Calculated properties

Formula & Symmetry & Theory & Result \\
\hline
Hf2Co2Ga & Immm & DFT-r2SCAN & states at Fermi level with spin-orbit coupling 0.59 per eV per atom \\
Ba$_2$NiIrIn$_4$ & Amm2, No. 38 & DFT-r2SCAN & mean Bader charge (Ba) 1.19 e; mean Bader charge (Ni) -0.69 e; mean Bader charge (Ir) -1.40 e; mean Bader charge (In) -0.07 e \\